{"compound": "La2TeSeHF", "space_group": "Imm2", "method": "optB86b-vdW", "remark": "doubtful: it includes the strain energy of another functional's geometry", "mixing energy relative to La2TeSeH2 and La2TeSeF2 in the P-6m2 structure [meV atom⁻¹]": 5.083}